First-principles data

Calculations on the recoil ejection of Br from the surface of Si(100)-(2×1), with one H on each dimer atom, then modified (H replaced by Br: 3.4 per nm²) (kick along the outward normal to the Br atom, which has 1 Br-Si bond to the surface and is outermost, 1.18 nm² cell at 0 K) with r2SCAN (remark: on a coarse k-mesh that may miss the band edges) yield a calculated pre-recoil slab bandgap of 1.64 eV.